Q: What does r2SCAN give for an O vacancy with 2 N in place of 2 O beside it near the interface of amorphous HfO2 on amorphous In3GaZn2O8 (0.1 Å into the amorphous HfO2 from interface 1) (remark: one site in one model; a metastable level in HSE06; the glass itself may hold the carrier; involves a charge at which two N have bonded as N2 or its anion; the defect moves or rebonds away from this site; an unsure charge correction; the same calculation in HSE06 missed its lab check)?
A: The transition level above valence band of amorphous In3GaZn2O8 (+5/+4) is 0.23 eV.

Q: What does TASK give for O_i near the a-Al2O3/a-In3GaZn2O8 interface (2.5 Å into the amorphous In3GaZn2O8 from interface 2, bonded to 1 Ga + 2 In + 1 Zn at charge +1, bonded to 3 In + 1 Zn at charge -2) (remark: one site in one model; one charge is only metastable; the glass itself may hold the carrier; the defect moves or rebonds away from this site; the same calculation in HSE06 missed its lab check)?
A: The transition level above valence band of amorphous In3GaZn2O8 (+1/0) is -0.04 eV.